First-principles data

Within r2SCAN, the (100) surface of CaCoSi2 [Cmcm] (no spin) is found to have a work function of 3.89 eV.
triclinic Nb3Se8Cl4 [P-1, #2] was studied in r2SCAN+rVV10, where its density equals 4.72 g/cm³, its energy above competing phases equals 22 meV/atom and its cohesive energy equals 4.12 eV/atom.